- the aqueous equilibrium [BF2(OH)2]⁻ + HF ⇌ [BF3(OH)]⁻ + H2O: ωB97M-V/C-PCM//B3LYP-D4 with no outer waters (remark: not checked against measurements, and ωB97M-V/SMD's mean absolute error on binding constants is 8.1 log units) log_10 K (25 °C) 9.0
- aqueous equilibrium [WO3(OH)]⁻ + C6H6O2 ⇌ [WO2(C6H4O2)(OH)(H2O)]⁻, ligand, in any protonation state: catecholate: ωB97M-V/SMD//B3LYP-D4 with 12 explicit outer waters plus a DLPNO-CCSD(T) correction found without them (remark: not checked against measurements, and ωB97M-V/SMD's mean absolute error on binding constants is 1.8 log units) log_10 K (25 °C) 6.7
- ligand-exchange equilibrium [B(OH)₃] + C₂H₂O₄ ⇌ [B(C₂O₄)(OH)(H₂O)] + H₂O in water, ligand, in any protonation state: oxalate: DLPNO-CCSD(T)/CBS//B3LYP-D4 plus ωB97M-V/SMD solvation with no outer waters (remark: not checked against measurements, and ωB97M-V/SMD's mean absolute error on binding constants is 8.1 log units) log_10 K (25 °C) -4.4
- aqueous-phase ligand substitution step [SiO₂(OH)₂]²⁻ + C₂H₆O₂ ⇄ [SiO₂(C₂H₅O₂)(OH)]²⁻ + H₂O, ligand, in any protonation state: ethylene glycol: ωB97M-V/SMD//B3LYP-D4 with 12 explicit outer waters plus a DLPNO-CCSD(T) correction found without them (remark: not checked against measurements, and ωB97M-V/SMD's mean absolute error on binding constants is 1.8 log units) log_10 K (25 °C) 0.5
- proton-assisted ligand exchange of aqueous [HfCl(OH)₃(H₂O)₂] with Cl⁻ ([HfCl(OH)₃(H₂O)₂] + Cl⁻ + H⁺ ⇌ [HfCl₂(OH)₂(H₂O)₂] + H₂O): PBE0-D3(BJ)/SMD//B3LYP-D4 with 12 explicit outer waters (remark: not checked against measurements, and ωB97M-V/SMD's mean absolute error on binding constants is 1.8 log units) log_10 K (25 °C) -1.1
- equilibrium in water between reactants [B(OH)₄]⁻ + C₂H₄O₂ and products [B(C₂H₃O₂)(OH)₃]⁻ + H₂O, ligand, in any protonation state: acetate: r²SCAN-D4/SMD//B3LYP-D4 with 12 explicit outer waters (remark: not checked against measurements, and ωB97M-V/SMD's mean absolute error on binding constants is 1.8 log units) log_10 K (25 °C) 1.0
- the aqueous equilibrium [TaO(OH)3(H2O)2] + H2O2 ⇌ [Ta(O2)(OH)3(H2O)2] + H2O, ligand, in any protonation state: peroxide: PBE0-D3(BJ)/SMD//B3LYP-D4 with 12 explicit outer waters (remark: not checked against measurements, and ωB97M-V/SMD's mean absolute error on binding constants is 1.8 log units) log_10 K (25 °C) 3.5
- ligand-exchange equilibrium [Hf(OH)₄(H₂O)₂] + CH₄N₂O ⇌ [Hf(CH₄N₂O)(OH)₄(H₂O)] + H₂O in water, ligand, in any protonation state: urea: ωB97M-V/C-PCM//B3LYP-D4 with no outer waters (remark: not checked against measurements, and ωB97M-V/SMD's mean absolute error on binding constants is 8.1 log units) log_10 K (25 °C) 3.4
- [TaO(OH)₃(H₂O)₂](aq) + C₆H₅NO₂ ⇌ [TaO(C₆H₄NO₂)(OH)₂(H₂O)](aq) + 2 H₂O, ligand, in any protonation state: picolinate: r²SCAN-D4/SMD//B3LYP-D4 with 12 explicit outer waters (remark: not checked against measurements, and ωB97M-V/SMD's mean absolute error on binding constants is 1.8 log units) log_10 K (25 °C) 4.3
- [Ti(OH)₄(H₂O)₂](aq) + C₆H₆O₃ ⇌ [Ti(C₆H₅O₃)(OH)₃(H₂O)](aq) + 2 H₂O, ligand, in any protonation state: maltolate: ωB97M-V/SMD//B3LYP-D4 with 12 explicit outer waters (remark: not checked against measurements, and ωB97M-V/SMD's mean absolute error on binding constants is 1.8 log units) log_10 K (25 °C) 11.5, standard Gibbs free energy of reaction at 25 °C -65.7 kJ/mol
- [Ti(OH)₄(H₂O)₂](aq) + NH₂OH ⇌ [Ti(NH₂O)(OH)₃(H₂O)](aq) + 2 H₂O, ligand, in any protonation state: hydroxylamine: r²SCAN-D4/SMD//B3LYP-D4 with no outer waters (remark: not checked against measurements, and ωB97M-V/SMD's mean absolute error on binding constants is 8.1 log units) log_10 K (25 °C) 8.3
- aqueous-phase ligand substitution step [MoO₄]²⁻ + C₃H₆O₃ ⇄ [MoO₃(C₃H₄O₃)]²⁻ + H₂O, ligand, in any protonation state: L-lactate: DLPNO-CCSD(T)/CBS//B3LYP-D4 plus ωB97M-V/SMD solvation with no outer waters (remark: not checked against measurements, and ωB97M-V/SMD's mean absolute error on binding constants is 8.1 log units) log_10 K (25 °C) 7.5
- the aqueous equilibrium [B(OH)3] + C3H4O4 ⇌ [B(C3H3O4)(OH)2(H2O)], ligand, in any protonation state: malonate: DLPNO-CCSD(T)/CBS//B3LYP-D4 plus ωB97M-V/SMD solvation with no outer waters (remark: not checked against measurements, and ωB97M-V/SMD's mean absolute error on binding constants is 8.1 log units) log_10 K (25 °C) -9.2
- proton-assisted ligand exchange of aqueous [Mo(OH)₄(H₂O)₂] with Cl⁻ ([Mo(OH)₄(H₂O)₂] + Cl⁻ + H⁺ ⇌ [MoCl(OH)₃(H₂O)₂] + H₂O): ωB97M-V/SMD//B3LYP-D4 with no outer waters and a literature proton hydration energy (remark: not checked against measurements, and ωB97M-V/SMD's mean absolute error on binding constants is 8.1 log units) log_10 K (25 °C) 12.1, standard Gibbs free energy of reaction at 25 °C -69.2 kJ/mol
- ligand-exchange equilibrium [Sn(OH)₄(H₂O)₂] + NH₂OH ⇌ [Sn(NH₂OH)(OH)₄(H₂O)] + H₂O in water, ligand, in any protonation state: hydroxylamine: LC-ωPBE-D3(BJ)/SMD//B3LYP-D4 with no outer waters (remark: not checked against measurements, and ωB97M-V/SMD's mean absolute error on binding constants is 8.1 log units) log_10 K (25 °C) 4.2
- aqueous equilibrium [MoO3Cl]⁻ + Cl⁻ + H2O + H⁺ ⇌ [MoO2Cl2(OH)(H2O)]⁻: r²SCAN-D4/SMD//B3LYP-D4 with no outer waters and a literature proton hydration energy (remark: not checked against measurements, and ωB97M-V/SMD's mean absolute error on binding constants is 8.1 log units) log_10 K (25 °C) 2.0
- complex formation in water (C₂H₅NO₂ + [MoO₄]²⁻ → [MoO₃(C₂H₄NO₂)(OH)]²⁻), ligand, in any protonation state: glycinate: PBE0-D3(BJ)/SMD//B3LYP-D4 with 12 explicit outer waters (remark: not checked against measurements, and ωB97M-V/SMD's mean absolute error on binding constants is 1.8 log units) log_10 K (25 °C) -8.7
- the aqueous equilibrium [MoO2F3(OH)]²⁻ + HF ⇌ [MoO2F4]²⁻ + H2O: r²SCAN-D4/SMD//B3LYP-D4 with 12 explicit outer waters (remark: not checked against measurements, and ωB97M-V/SMD's mean absolute error on binding constants is 1.8 log units) log_10 K (25 °C) 1.9
- proton-assisted ligand exchange of aqueous [TaO(OH)₃(H₂O)₂] with Cl⁻ ([TaO(OH)₃(H₂O)₂] + Cl⁻ + H⁺ ⇌ [TaCl(OH)₄(H₂O)] + H₂O): ωB97M-V/SMD//B3LYP-D4 with 12 explicit outer waters plus a DLPNO-CCSD(T) correction found without them (remark: not checked against measurements, and ωB97M-V/SMD's mean absolute error on binding constants is 1.8 log units) log_10 K (25 °C) -2.9
- [TaO(OH)₃(H₂O)₂](aq) + C₄H₇NO₄ ⇌ [Ta(C₄H₅NO₄)(OH)₃](aq) + 3 H₂O, ligand, in any protonation state: iminodiacetate: r²SCAN-D4/SMD//B3LYP-D4 with 12 explicit outer waters (remark: not checked against measurements, and ωB97M-V/SMD's mean absolute error on binding constants is 1.8 log units) log_10 K (25 °C) 4.3
- [TiO(H₂O)₅]²⁺(aq) + C₂H₂O₄(aq) ⇌ [TiO(C₂H₂O₄)(H₂O)₄]²⁺(aq) + H₂O, ligand, in any protonation state: oxalate: ωB97M-V/SMD//B3LYP-D4 with no outer waters (remark: not checked against measurements, and ωB97M-V/SMD's mean absolute error on binding constants is 8.1 log units) log_10 K (25 °C) -4.3, standard Gibbs free energy of reaction at 25 °C 24.5 kJ/mol
- aqueous equilibrium [HfCl(OH)(H2O)6]²⁺ + Cl⁻ + H⁺ ⇌ [HfCl2(H2O)5]²⁺ + 2 H2O: r²SCAN-D4/SMD//B3LYP-D4 with 12 explicit outer waters (remark: not checked against measurements, and ωB97M-V/SMD's mean absolute error on binding constants is 1.8 log units) log_10 K (25 °C) -1.7
- [Ti(OH)₄(H₂O)₂](aq) + C₇H₅NO₄ ⇌ [TiO(C₇H₃NO₄)(H₂O)₃](aq) + 2 H₂O, ligand, in any protonation state: dipicolinate: ωB97M-V/SMD//B3LYP-D4 with 12 explicit outer waters (remark: not checked against measurements, and ωB97M-V/SMD's mean absolute error on binding constants is 1.8 log units) log_10 K (25 °C) 16.7, standard Gibbs free energy of reaction at 25 °C -95.5 kJ/mol
- the aqueous equilibrium [Ti(OH)4(H2O)2] + C4H6O5 ⇌ [Ti(C4H3O5)(OH)(H2O)2] + 3 H2O, ligand, in any protonation state: L-malate: r²SCAN-D4/SMD//B3LYP-D4 with no outer waters (remark: not checked against measurements, and ωB97M-V/SMD's mean absolute error on binding constants is 8.1 log units) log_10 K (25 °C) 11.0
- aqueous-phase ligand substitution step [Sn(OH)₆]²⁻ + C₂H₄O₂ ⇄ [Sn(C₂H₃O₂)(OH)₅]²⁻ + H₂O, ligand, in any protonation state: acetate: PBE0-D3(BJ)/SMD//B3LYP-D4 with 12 explicit outer waters (remark: not checked against measurements, and ωB97M-V/SMD's mean absolute error on binding constants is 1.8 log units) log_10 K (25 °C) 5.1
- aqueous equilibrium [Sb(OH)4]⁻ + C2H2O4 ⇌ [Sb(C2O4)(OH)2]⁻ + 2 H2O, ligand, in any protonation state: oxalate: LC-ωPBE-D3(BJ)/SMD//B3LYP-D4 with no outer waters (remark: not checked against measurements, and ωB97M-V/SMD's mean absolute error on binding constants is 8.1 log units) log_10 K (25 °C) 20.4
- ligand-exchange equilibrium [Ge(OH)₄] + C₄H₆O₆ ⇌ [Ge(C₄H₄O₆)(OH)₂(H₂O)] + H₂O in water, ligand, in any protonation state: L-tartrate: PBE0-D3(BJ)/SMD//B3LYP-D4 with 12 explicit outer waters (remark: not checked against measurements, and ωB97M-V/SMD's mean absolute error on binding constants is 1.8 log units) log_10 K (25 °C) 3.3
- aqueous 1:1 reaction between [Ge(OH)₆]²⁻ and neutral C₄H₆O₆ yielding [Ge(C₄H₃O₆)(OH)₃]²⁻ with loss of 3 H₂O, ligand, in any protonation state: L-tartrate: LC-ωPBE-D3(BJ)/SMD//B3LYP-D4 with no outer waters (remark: not checked against measurements, and ωB97M-V/SMD's mean absolute error on binding constants is 8.1 log units) log_10 K (25 °C) 30.9
- [Zr(OH)₄(H₂O)₂](aq) + C₂H₅NO₂ ⇌ [Zr(C₂H₄NO₂)(OH)₃(H₂O)](aq) + 2 H₂O, ligand, in any protonation state: glycinate: ωB97M-V/C-PCM//B3LYP-D4 with no outer waters (remark: not checked against measurements, and ωB97M-V/SMD's mean absolute error on binding constants is 8.1 log units) log_10 K (25 °C) 9.6
- aqueous equilibrium [NbO(OH)4(H2O)]⁻ + C6H6O2 ⇌ [NbO(C6H4O2)(OH)2(H2O)]⁻ + 2 H2O, ligand, in any protonation state: catecholate: LC-ωPBE-D3(BJ)/SMD//B3LYP-D4 with no outer waters (remark: not checked against measurements, and ωB97M-V/SMD's mean absolute error on binding constants is 8.1 log units) log_10 K (25 °C) 10.1
- the aqueous equilibrium [Zr(OH)4(H2O)2] + C2F3O2⁻ + H⁺ ⇌ [Zr(C2F3O2)(OH)3(H2O)2] + H2O, ligand, in any protonation state: trifluoroacetate: DLPNO-CCSD(T)/CBS//B3LYP-D4 plus ωB97M-V/SMD solvation with no outer waters and a literature proton hydration energy (remark: not checked against measurements, and ωB97M-V/SMD's mean absolute error on binding constants is 8.1 log units) log_10 K (25 °C) 8.0
- ligand-exchange equilibrium [TaO(OH)₃(H₂O)₂] + NH₂OH ⇌ [Ta(NH₂O)(OH)₄(H₂O)] + H₂O in water, ligand, in any protonation state: hydroxylamine: ωB97M-V/SMD//B3LYP-D4 with 12 explicit outer waters plus a DLPNO-CCSD(T) correction found without them (remark: not checked against measurements, and ωB97M-V/SMD's mean absolute error on binding constants is 1.8 log units) log_10 K (25 °C) 1.1